Relaxed structures from a DFT study of Rh(Me-amd)(CO)2 adsorbed on Rh(111) precovered with 6.4 CH3 per nm²

They can include metastable forms and reference structures, such as a clean host or a free molecule. Learned potentials proposed many of the starting structures, and made any amorphous part.

A slab (C16H39N2O2Rh101), relaxed in rev-vdW-DF2 with the first 50 atoms held:
160
Lattice="13.4753 0 0 -6.7377 11.67 0 0 0 25" pbc="T T F"
Rh 0 1.556 6
Rh 2.695 1.556 6
Rh 5.39 1.556 6
Rh 8.085 1.556 6
Rh 10.78 1.556 6
Rh -1.347 3.89 6
Rh 1.348 3.89 6
Rh 4.043 3.89 6
Rh 6.738 3.89 6
Rh 9.433 3.89 6
Rh -2.695 6.224 6
Rh 0 6.224 6
Rh 2.695 6.224 6
Rh 5.39 6.224 6
Rh 8.085 6.224 6
Rh -4.043 8.558 6
Rh -1.347 8.558 6
Rh 1.348 8.558 6
Rh 4.043 8.558 6
Rh 6.738 8.558 6
Rh -5.39 10.892 6
Rh -2.695 10.892 6
Rh 0 10.892 6
Rh 2.695 10.892 6
Rh 5.39 10.892 6
Rh 1.348 0.778 8.2
Rh 4.043 0.778 8.2
Rh 6.738 0.778 8.2
Rh 9.433 0.778 8.2
Rh 12.128 0.778 8.2
Rh 0 3.112 8.2
Rh 2.695 3.112 8.2
Rh 5.39 3.112 8.2
Rh 8.085 3.112 8.2
Rh 10.78 3.112 8.2
Rh -1.347 5.446 8.2
Rh 1.348 5.446 8.2
Rh 4.043 5.446 8.2
Rh 6.738 5.446 8.2
Rh 9.433 5.446 8.2
Rh -2.695 7.78 8.2
Rh 0 7.78 8.2
Rh 2.695 7.78 8.2
Rh 5.39 7.78 8.2
Rh 8.085 7.78 8.2
Rh -4.043 10.114 8.2
Rh -1.347 10.114 8.2
Rh 1.348 10.114 8.2
Rh 4.043 10.114 8.2
Rh 6.738 10.114 8.2
Rh 5.392 0.008 10.346
Rh 8.089 4.668 10.342
Rh 4.038 6.997 10.346
Rh 8.084 0.001 10.398
Rh -1.352 2.349 10.397
Rh 1.345 2.329 10.394
Rh 4.039 2.349 10.375
Rh 6.739 2.331 10.384
Rh 9.436 2.328 10.395
Rh -0.01 4.667 10.371
Rh 2.689 4.664 10.377
Rh 5.383 4.663 10.371
Rh 10.778 4.665 10.385
Rh -4.027 6.998 10.392
Rh -1.349 7.003 10.373
Rh 1.342 6.984 10.374
Rh 6.744 7.01 10.372
Rh -2.7 9.341 10.367
Rh -0.006 9.33 10.356
Rh 2.695 9.341 10.354
Rh 5.399 9.338 10.362
Rh 8.079 9.335 10.384
Rh -6.733 11.668 10.366
Rh -4.056 11.667 10.369
Rh 4.035 11.667 10.365
Rh 10.752 1.529 12.545
Rh 5.393 1.57 12.528
Rh 1.354 3.892 12.524
Rh 6.737 3.894 12.546
Rh 9.397 3.889 12.547
Rh 0.019 6.235 12.519
Rh 5.37 6.23 12.49
Rh 1.35 8.539 12.486
Rh -4.059 8.573 12.509
Rh 4.051 8.559 12.478
Rh -2.727 10.906 12.511
Rh 0.017 10.877 12.536
Rh 5.397 10.873 12.526
Rh 0.013 1.553 12.566
Rh 2.683 1.577 12.561
Rh 2.69 6.248 12.618
Rh 8.08 6.214 12.556
Rh 6.72 8.53 12.636
Rh -1.331 8.613 12.601
Rh 2.687 10.844 12.647
Rh 8.07 1.535 12.653
Rh -1.368 3.877 12.737
Rh 4.05 3.931 12.659
Rh -2.69 6.299 12.737
Rh -5.393 10.866 12.669
C 12.135 0.682 14.185
C 4.096 0.801 14.198
C 7.951 4.796 14.255
C -0.793 9.486 14.442
H -0.335 10.513 14.538
H -0.455 1.204 14.628
H 11.234 1.173 14.619
H 5.036 1.253 14.603
H 3.258 1.395 14.638
C -1.916 3.788 14.575
H 7.019 4.308 14.633
C -2.82 6.645 14.631
C 2.628 6.874 14.615
H 5.415 11.315 14.604
H -2.713 11.453 14.637
C 7.9 1.546 14.737
C 4.247 4.054 14.734
H 8.808 4.238 14.689
H 7.962 5.812 14.713
C 6.391 8.06 14.651
C 2.81 10.402 14.689
Rh -1.069 5.587 14.819
H 5.925 7.072 14.82
H 1.866 7.639 14.834
C -5.29 10.763 14.754
H -0.105 8.784 14.934
H 3.589 9.657 14.914
H 4.611 5.045 15.041
H 3.612 7.235 14.951
H -1.745 9.539 14.992
H 1.679 0.093 15.148
H 7.666 0.54 15.106
H 8.867 1.872 15.149
H 7.114 2.241 15.062
H 4.938 3.284 15.104
H 2.348 5.949 15.136
H 7.378 8.076 15.139
H 5.736 8.829 15.09
H -4.507 10.05 15.059
H 1.847 10.022 15.058
H 3.247 3.891 15.16
H 7.227 10.424 15.161
H 3.049 11.345 15.199
H 1.047 2.903 15.35
O 11.046 3.214 15.486
O -3.473 7.16 15.479
N 0.424 4.775 16.005
C 0.794 3.407 16.296
N -0.423 6.744 16.471
H -0.022 2.841 16.782
H -1.768 8.297 16.834
H 1.681 3.367 16.951
C 0.257 5.702 16.955
C -0.971 7.757 17.354
H -0.195 8.491 17.634
H -1.405 7.331 18.275
H 1.687 5.019 18.399
C 0.735 5.565 18.366
H 0.873 6.548 18.832
H 0.004 4.999 18.966

A slab (C16H39N2O2Rh101), relaxed in rev-vdW-DF2 with the first 50 atoms held:
160
Lattice="13.4753 0 0 -6.7377 11.67 0 0 0 25" pbc="T T F"
Rh 0 1.556 6
Rh 2.695 1.556 6
Rh 5.39 1.556 6
Rh 8.085 1.556 6
Rh 10.78 1.556 6
Rh -1.347 3.89 6
Rh 1.348 3.89 6
Rh 4.043 3.89 6
Rh 6.738 3.89 6
Rh 9.433 3.89 6
Rh -2.695 6.224 6
Rh 0 6.224 6
Rh 2.695 6.224 6
Rh 5.39 6.224 6
Rh 8.085 6.224 6
Rh -4.043 8.558 6
Rh -1.347 8.558 6
Rh 1.348 8.558 6
Rh 4.043 8.558 6
Rh 6.738 8.558 6
Rh -5.39 10.892 6
Rh -2.695 10.892 6
Rh 0 10.892 6
Rh 2.695 10.892 6
Rh 5.39 10.892 6
Rh 1.348 0.778 8.2
Rh 4.043 0.778 8.2
Rh 6.738 0.778 8.2
Rh 9.433 0.778 8.2
Rh 12.128 0.778 8.2
Rh 0 3.112 8.2
Rh 2.695 3.112 8.2
Rh 5.39 3.112 8.2
Rh 8.085 3.112 8.2
Rh 10.78 3.112 8.2
Rh -1.347 5.446 8.2
Rh 1.348 5.446 8.2
Rh 4.043 5.446 8.2
Rh 6.738 5.446 8.2
Rh 9.433 5.446 8.2
Rh -2.695 7.78 8.2
Rh 0 7.78 8.2
Rh 2.695 7.78 8.2
Rh 5.39 7.78 8.2
Rh 8.085 7.78 8.2
Rh -4.043 10.114 8.2
Rh -1.347 10.114 8.2
Rh 1.348 10.114 8.2
Rh 4.043 10.114 8.2
Rh 6.738 10.114 8.2
Rh 0.002 4.668 10.348
Rh -5.385 9.334 10.35
Rh 2.696 9.324 10.34
Rh 0 -0.001 10.371
Rh -1.341 2.325 10.358
Rh 1.339 2.329 10.401
Rh 4.06 2.339 10.382
Rh 6.74 2.348 10.364
Rh 9.437 2.327 10.374
Rh -2.695 4.67 10.372
Rh 2.715 4.659 10.364
Rh 5.395 4.669 10.407
Rh 8.077 4.678 10.379
Rh -4.029 7.001 10.368
Rh -1.347 7.008 10.399
Rh 1.347 6.998 10.351
Rh 4.053 6.99 10.388
Rh 6.728 6.997 10.374
Rh -2.687 9.33 10.392
Rh -0.009 9.332 10.383
Rh 5.393 9.346 10.41
Rh -4.035 11.668 10.362
Rh -1.353 11.661 10.365
Rh 1.35 11.666 10.354
Rh 4.048 11.664 10.367
Rh 8.105 1.536 12.53
Rh 2.708 1.552 12.502
Rh 5.404 1.553 12.536
Rh 10.755 1.569 12.512
Rh -1.353 3.886 12.505
Rh 1.356 3.892 12.542
Rh 9.448 3.878 12.512
Rh -0.013 6.224 12.531
Rh 2.699 6.201 12.526
Rh 8.091 6.235 12.532
Rh 4.036 8.549 12.541
Rh -4.016 8.564 12.54
Rh 6.751 8.56 12.538
Rh -5.38 10.899 12.5
Rh -0.017 10.882 12.528
Rh 2.699 10.869 12.54
Rh 4.068 3.846 12.646
Rh 6.796 3.916 12.64
Rh -2.685 6.184 12.641
Rh 1.358 8.566 12.551
Rh -2.73 10.902 12.637
Rh 0.029 1.578 12.732
Rh 5.365 6.229 12.664
Rh -1.327 8.557 12.652
Rh 5.396 10.871 12.755
C 6.798 0.73 14.21
C 1.335 5.457 14.209
C 8.118 7.907 14.215
C 2.566 9.207 14.244
H 7.718 1.209 14.628
C 0.35 1.496 14.615
C 7.557 3.921 14.613
H 1.364 4.432 14.649
H 0.414 5.948 14.609
H -4.417 8.391 14.593
H 3.494 8.734 14.643
H 2.587 10.276 14.576
H 0.05 11.358 14.615
H 5.92 1.244 14.663
C 3.919 3.454 14.699
C -2.725 5.791 14.688
H 2.194 6.009 14.655
C 5.168 6.472 14.736
H 8.085 6.892 14.664
H 7.287 8.491 14.668
C -1.12 8.571 14.734
C 5.503 10.693 14.665
C -3.145 11.191 14.668
Rh 11.844 1.017 14.797
H 8.555 3.46 14.756
H 1.713 8.729 14.776
H 3.418 0.578 14.917
H 3.131 2.724 14.932
H 10.371 4.784 14.922
H 7.586 4.936 15.029
H 4.112 6.48 15.04
H -4.032 10.619 14.985
H 4.876 3.091 15.094
H -1.703 5.88 15.075
H 5.626 7.409 15.072
H -0.547 7.7 15.078
H -0.608 9.483 15.071
H 6.827 3.317 15.174
H 3.676 4.409 15.18
H 5.662 5.612 15.204
H -3.357 6.548 15.173
H -2.127 8.538 15.171
H -2.26 10.828 15.207
O 1.096 1.606 15.531
O 5.667 9.966 15.593
H -0.487 4.071 15.817
N 11.507 2.631 16.047
N 10.252 0.836 16.186
H 1.788 11.317 16.447
C -1.067 3.609 16.623
H 3.341 10.492 16.727
C 10.636 1.95 16.807
C 2.803 11.442 16.862
H -1.628 4.411 17.131
H -0.358 3.159 17.34
H 2.713 11.616 17.945
C 10.202 2.393 18.17
H 10.188 3.489 18.224
H 9.199 2.02 18.41
H 10.9 2.029 18.942

A slab (C16H39N2O2Rh101), relaxed in rev-vdW-DF2 with the first 50 atoms held:
160
Lattice="13.4753 0 0 -6.7377 11.67 0 0 0 25" pbc="T T F"
Rh 0 1.556 6
Rh 2.695 1.556 6
Rh 5.39 1.556 6
Rh 8.085 1.556 6
Rh 10.78 1.556 6
Rh -1.347 3.89 6
Rh 1.348 3.89 6
Rh 4.043 3.89 6
Rh 6.738 3.89 6
Rh 9.433 3.89 6
Rh -2.695 6.224 6
Rh 0 6.224 6
Rh 2.695 6.224 6
Rh 5.39 6.224 6
Rh 8.085 6.224 6
Rh -4.043 8.558 6
Rh -1.347 8.558 6
Rh 1.348 8.558 6
Rh 4.043 8.558 6
Rh 6.738 8.558 6
Rh -5.39 10.892 6
Rh -2.695 10.892 6
Rh 0 10.892 6
Rh 2.695 10.892 6
Rh 5.39 10.892 6
Rh 1.348 0.778 8.2
Rh 4.043 0.778 8.2
Rh 6.738 0.778 8.2
Rh 9.433 0.778 8.2
Rh 12.128 0.778 8.2
Rh 0 3.112 8.2
Rh 2.695 3.112 8.2
Rh 5.39 3.112 8.2
Rh 8.085 3.112 8.2
Rh 10.78 3.112 8.2
Rh -1.347 5.446 8.2
Rh 1.348 5.446 8.2
Rh 4.043 5.446 8.2
Rh 6.738 5.446 8.2
Rh 9.433 5.446 8.2
Rh -2.695 7.78 8.2
Rh 0 7.78 8.2
Rh 2.695 7.78 8.2
Rh 5.39 7.78 8.2
Rh 8.085 7.78 8.2
Rh -4.043 10.114 8.2
Rh -1.347 10.114 8.2
Rh 1.348 10.114 8.2
Rh 4.043 10.114 8.2
Rh 6.738 10.114 8.2
Rh 5.392 0.008 10.346
Rh 8.088 4.668 10.342
Rh 4.038 6.997 10.346
Rh 8.084 0.001 10.398
Rh -1.352 2.349 10.397
Rh 1.345 2.329 10.394
Rh 4.039 2.349 10.375
Rh 6.739 2.331 10.384
Rh 9.436 2.328 10.395
Rh -0.01 4.667 10.371
Rh 2.688 4.664 10.377
Rh 5.382 4.663 10.371
Rh 10.778 4.665 10.385
Rh -4.027 6.998 10.392
Rh -1.349 7.003 10.373
Rh 1.342 6.984 10.374
Rh 6.744 7.01 10.372
Rh -2.7 9.341 10.367
Rh -0.006 9.33 10.356
Rh 2.695 9.341 10.354
Rh 5.399 9.338 10.362
Rh 8.079 9.335 10.384
Rh -6.733 11.668 10.366
Rh -4.056 11.667 10.369
Rh 4.035 11.667 10.365
Rh 10.752 1.529 12.545
Rh 5.393 1.57 12.528
Rh 1.354 3.892 12.524
Rh 6.736 3.894 12.546
Rh 9.396 3.889 12.547
Rh 0.019 6.235 12.519
Rh 5.37 6.23 12.49
Rh 1.35 8.539 12.486
Rh -4.059 8.573 12.509
Rh 4.051 8.559 12.478
Rh -2.727 10.906 12.511
Rh 0.017 10.877 12.536
Rh 5.397 10.873 12.526
Rh 0.013 1.553 12.566
Rh 2.683 1.577 12.562
Rh 2.69 6.248 12.618
Rh 8.08 6.214 12.555
Rh 6.719 8.53 12.636
Rh -1.331 8.613 12.602
Rh 2.687 10.843 12.647
Rh 8.07 1.534 12.653
Rh -1.368 3.877 12.737
Rh 4.05 3.931 12.659
Rh -2.69 6.299 12.736
Rh -5.394 10.866 12.669
C 12.135 0.682 14.185
C 4.096 0.802 14.198
C 7.949 4.796 14.255
C -0.794 9.486 14.442
H -0.335 10.512 14.539
H -0.455 1.204 14.628
H 11.234 1.173 14.619
H 5.035 1.253 14.603
H 3.257 1.395 14.638
C -1.916 3.788 14.575
H 7.018 4.308 14.633
C -2.823 6.644 14.63
C 2.625 6.872 14.615
H 5.415 11.315 14.604
H -2.713 11.453 14.637
C 7.901 1.545 14.737
C 4.245 4.054 14.734
H 8.807 4.238 14.689
H 7.96 5.811 14.713
C 6.39 8.06 14.651
C 2.81 10.402 14.689
Rh -1.071 5.588 14.819
H 5.923 7.071 14.819
H 1.864 7.64 14.833
C -5.29 10.762 14.754
H -0.107 8.783 14.936
H 3.589 9.656 14.914
H 4.61 5.045 15.042
H 3.609 7.232 14.952
H -1.747 9.541 14.992
H 1.679 0.092 15.148
H 7.666 0.539 15.106
H 8.867 1.872 15.149
H 7.114 2.241 15.062
H 4.937 3.284 15.104
H 2.342 5.948 15.136
H 7.376 8.075 15.139
H 5.736 8.829 15.09
H -4.508 10.049 15.059
H 1.847 10.021 15.058
H 3.245 3.891 15.16
H 7.227 10.424 15.161
H 3.049 11.344 15.199
H 1.044 2.906 15.352
O 11.045 3.215 15.486
O -3.477 7.158 15.478
N 0.42 4.777 16.009
C 0.79 3.408 16.299
N -0.432 6.744 16.474
H -0.025 2.841 16.784
H -1.767 8.309 16.828
H 1.677 3.369 16.954
C 0.243 5.7 16.961
C -0.991 7.75 17.359
H -0.213 8.47 17.67
H -1.453 7.316 18.262
H 1.644 4.996 18.425
C 0.702 5.558 18.377
H 0.85 6.539 18.843
H -0.047 5.007 18.97

A slab (C16H39N2O2Rh101), relaxed in rev-vdW-DF2 with the first 50 atoms held:
160
Lattice="13.4753 0 0 -6.7377 11.67 0 0 0 25" pbc="T T F"
Rh 0 1.556 6
Rh 2.695 1.556 6
Rh 5.39 1.556 6
Rh 8.085 1.556 6
Rh 10.78 1.556 6
Rh -1.347 3.89 6
Rh 1.348 3.89 6
Rh 4.043 3.89 6
Rh 6.738 3.89 6
Rh 9.433 3.89 6
Rh -2.695 6.224 6
Rh 0 6.224 6
Rh 2.695 6.224 6
Rh 5.39 6.224 6
Rh 8.085 6.224 6
Rh -4.043 8.558 6
Rh -1.347 8.558 6
Rh 1.348 8.558 6
Rh 4.043 8.558 6
Rh 6.738 8.558 6
Rh -5.39 10.892 6
Rh -2.695 10.892 6
Rh 0 10.892 6
Rh 2.695 10.892 6
Rh 5.39 10.892 6
Rh 1.348 0.778 8.2
Rh 4.043 0.778 8.2
Rh 6.738 0.778 8.2
Rh 9.433 0.778 8.2
Rh 12.128 0.778 8.2
Rh 0 3.112 8.2
Rh 2.695 3.112 8.2
Rh 5.39 3.112 8.2
Rh 8.085 3.112 8.2
Rh 10.78 3.112 8.2
Rh -1.347 5.446 8.2
Rh 1.348 5.446 8.2
Rh 4.043 5.446 8.2
Rh 6.738 5.446 8.2
Rh 9.433 5.446 8.2
Rh -2.695 7.78 8.2
Rh 0 7.78 8.2
Rh 2.695 7.78 8.2
Rh 5.39 7.78 8.2
Rh 8.085 7.78 8.2
Rh -4.043 10.114 8.2
Rh -1.347 10.114 8.2
Rh 1.348 10.114 8.2
Rh 4.043 10.114 8.2
Rh 6.738 10.114 8.2
Rh 1.351 2.334 10.348
Rh 9.429 2.335 10.35
Rh 4.041 7 10.341
Rh 6.742 7.003 10.342
Rh 2.706 0.001 10.362
Rh 5.39 0.011 10.378
Rh 8.075 -0.001 10.365
Rh 13.468 0 10.37
Rh -1.352 2.342 10.414
Rh 4.052 2.338 10.394
Rh 6.729 2.338 10.392
Rh -2.694 4.668 10.378
Rh -0.009 4.67 10.366
Rh 2.702 4.661 10.363
Rh 5.391 4.66 10.382
Rh 8.081 4.667 10.365
Rh -4.023 6.998 10.408
Rh -1.357 7.003 10.379
Rh 1.337 6.999 10.387
Rh -5.39 9.339 10.392
Rh -2.701 9.328 10.37
Rh 0.003 9.326 10.371
Rh 2.695 9.337 10.392
Rh 5.389 9.346 10.369
Rh 4.045 11.667 10.368
Rh 10.768 1.547 12.537
Rh -0.005 1.557 12.545
Rh 2.702 1.574 12.542
Rh 8.059 1.552 12.537
Rh 1.349 3.903 12.503
Rh 9.415 3.9 12.509
Rh 0.015 6.237 12.531
Rh 2.661 6.213 12.505
Rh 5.4 6.227 12.522
Rh 8.086 6.227 12.502
Rh -1.347 8.542 12.539
Rh 4.034 8.562 12.532
Rh 6.733 8.57 12.53
Rh -5.396 10.899 12.528
Rh -2.694 10.889 12.534
Rh -0.016 10.882 12.541
Rh 2.684 10.887 12.542
Rh 4.033 3.927 12.613
Rh 6.763 3.907 12.624
Rh 5.373 1.58 12.665
Rh -1.337 3.85 12.726
Rh 1.381 8.543 12.653
Rh -4.091 8.577 12.652
Rh 5.381 10.894 12.664
Rh -2.725 6.237 12.783
C 9.307 0.801 14.228
C 1.401 0.872 14.224
C 5.388 7.695 14.213
C -1.324 10.07 14.185
H -1.303 9.001 14.537
H 8.413 1.332 14.64
H 0.5 1.382 14.64
H 2.287 1.411 14.642
C -1.488 3.564 14.607
C 7.367 4.145 14.614
C 3.71 4.481 14.608
H 5.408 6.669 14.649
H 4.481 8.191 14.631
H 6.265 8.232 14.639
H -2.236 10.526 14.634
H 10.194 1.308 14.665
C -3.039 5.963 14.661
C 1.678 8.458 14.72
C -4.399 8.746 14.714
H -0.441 10.563 14.66
C 5.381 10.899 14.749
H 2.539 11.443 14.658
H -5.328 11.526 14.669
C 5.264 1.494 14.754
H 8.397 3.798 14.815
H 3.039 5.345 14.78
Rh -1.056 5.542 14.829
H 7.312 5.198 14.93
H 2.07 7.472 15.018
H -4.833 9.712 15.007
H 12.106 0.262 15.121
H 4.449 0.832 15.079
H 6.218 1.106 15.142
H 3.249 3.599 15.071
H 4.685 4.682 15.074
H 8.429 7.934 15.068
H 2.373 9.244 15.055
H 4.491 10.37 15.119
H 6.281 10.386 15.12
H 5.084 2.494 15.155
H 6.669 3.534 15.201
H -3.414 8.641 15.185
H 0.7 8.595 15.198
O 11.779 2.824 15.515
O 9.686 5.932 15.578
H 1.223 3.222 15.759
N 0.477 5.118 16.154
N -0.756 6.917 16.41
C 1.024 3.862 16.626
H -1.503 8.863 16.696
C 0.066 6.062 17.016
H 1.984 4.023 17.146
H -2.638 7.553 17.099
C -1.581 7.857 17.139
H 0.338 3.319 17.3
H -1.292 7.929 18.198
C 0.461 6.094 18.46
H 1.438 5.614 18.598
H 0.521 7.122 18.835
H -0.272 5.548 19.076

A slab (C16H39N2O2Rh101), relaxed in rev-vdW-DF2 with the first 50 atoms held:
160
Lattice="13.4753 0 0 -6.7377 11.67 0 0 0 25" pbc="T T F"
Rh 0 1.556 6
Rh 2.695 1.556 6
Rh 5.39 1.556 6
Rh 8.085 1.556 6
Rh 10.78 1.556 6
Rh -1.347 3.89 6
Rh 1.348 3.89 6
Rh 4.043 3.89 6
Rh 6.738 3.89 6
Rh 9.433 3.89 6
Rh -2.695 6.224 6
Rh 0 6.224 6
Rh 2.695 6.224 6
Rh 5.39 6.224 6
Rh 8.085 6.224 6
Rh -4.043 8.558 6
Rh -1.347 8.558 6
Rh 1.348 8.558 6
Rh 4.043 8.558 6
Rh 6.738 8.558 6
Rh -5.39 10.892 6
Rh -2.695 10.892 6
Rh 0 10.892 6
Rh 2.695 10.892 6
Rh 5.39 10.892 6
Rh 1.348 0.778 8.2
Rh 4.043 0.778 8.2
Rh 6.738 0.778 8.2
Rh 9.433 0.778 8.2
Rh 12.128 0.778 8.2
Rh 0 3.112 8.2
Rh 2.695 3.112 8.2
Rh 5.39 3.112 8.2
Rh 8.085 3.112 8.2
Rh 10.78 3.112 8.2
Rh -1.347 5.446 8.2
Rh 1.348 5.446 8.2
Rh 4.043 5.446 8.2
Rh 6.738 5.446 8.2
Rh 9.433 5.446 8.2
Rh -2.695 7.78 8.2
Rh 0 7.78 8.2
Rh 2.695 7.78 8.2
Rh 5.39 7.78 8.2
Rh 8.085 7.78 8.2
Rh -4.043 10.114 8.2
Rh -1.347 10.114 8.2
Rh 1.348 10.114 8.2
Rh 4.043 10.114 8.2
Rh 6.738 10.114 8.2
Rh 8.096 0.006 10.396
Rh 10.784 0.009 10.376
Rh -1.343 2.329 10.381
Rh 1.347 2.341 10.373
Rh 4.035 2.33 10.363
Rh 6.738 2.34 10.365
Rh 9.442 2.333 10.368
Rh -2.693 4.67 10.361
Rh 0.012 4.662 10.362
Rh 2.696 4.67 10.361
Rh 5.391 4.667 10.378
Rh 8.08 4.673 10.381
Rh -4.032 6.997 10.374
Rh -1.352 6.998 10.365
Rh 1.352 7.007 10.364
Rh 4.051 7 10.382
Rh 6.732 6.994 10.376
Rh -5.388 9.337 10.371
Rh -2.699 9.336 10.382
Rh 0.007 9.329 10.358
Rh 2.693 9.331 10.376
Rh 5.396 9.331 10.371
Rh -4.036 11.663 10.368
Rh -1.349 11.659 10.364
Rh 6.734 11.667 10.371
Rh 5.361 1.538 12.508
Rh -0.01 1.567 12.55
Rh -1.334 3.891 12.504
Rh 4.043 3.873 12.512
Rh 9.459 3.907 12.494
Rh 0.004 6.222 12.499
Rh 2.698 6.225 12.504
Rh 4.045 8.535 12.546
Rh -4.023 8.558 12.549
Rh -1.344 8.557 12.502
Rh -5.386 10.895 12.548
Rh 0.001 10.885 12.511
Rh 8.063 1.545 12.569
Rh 2.709 1.559 12.552
Rh 6.749 3.861 12.61
Rh 8.092 6.208 12.556
Rh 6.746 8.549 12.557
Rh 2.679 10.902 12.563
Rh 5.381 10.883 12.554
Rh 10.789 1.593 12.657
Rh 1.362 3.927 12.663
Rh -2.658 6.204 12.662
Rh 5.372 6.184 12.656
Rh 1.317 8.535 12.662
Rh -2.66 10.875 12.658
C 1.336 0.768 14.183
C 8.074 7.813 14.213
C 4.057 10.113 14.194
C 7.334 2.967 14.433
H 7.761 1.918 14.526
H 0.453 1.309 14.616
H 2.24 1.26 14.625
H 8.074 6.779 14.638
H -4.49 8.321 14.621
H 4.02 9.074 14.612
H 3.152 10.637 14.604
H -5.44 11.406 14.625
C 10.837 1.8 14.732
C 1.367 4.139 14.739
C -2.474 6.108 14.737
C 5.189 6.074 14.734
H 7.199 8.346 14.667
C 1.154 8.398 14.739
H 4.937 10.608 14.679
C -2.473 10.8 14.736
H 8.059 3.626 14.937
H 6.385 2.921 14.993
H 10.941 2.857 15.025
H 1.382 5.202 15.029
H 4.307 5.484 15.025
H -1.556 5.575 15.033
H 0.244 7.851 15.031
H -1.701 10.073 15.035
H 4.541 0.13 15.107
H 11.684 1.225 15.138
H 9.894 1.401 15.138
H 2.262 3.638 15.142
H 0.455 3.667 15.137
H 6.094 5.603 15.146
H 10.128 5.572 15.143
H -2.441 7.135 15.135
H 5.088 7.098 15.127
H 2.036 7.863 15.126
H 1.115 9.419 15.151
H -3.445 10.503 15.158
N 7.552 10.02 17.138
H 10.387 0.077 17.242
H 8.544 8.147 17.155
H -3.885 9.581 17.199
H 3.52 9.977 17.19
N 5.485 10.77 17.187
Rh 0.374 0.369 17.43
H 6.399 7.556 17.398
C 6.27 9.702 17.381
C 2.059 1.132 17.594
H 4.746 8.196 17.603
C -4.832 9.166 17.567
C 4.1 10.816 17.61
O 3.116 1.589 17.684
C -0.44 2.016 17.701
C 5.802 8.361 17.849
O -0.967 3.026 17.887
H -4.763 9.085 18.668
H 3.991 10.794 18.71
H 5.911 8.282 18.944
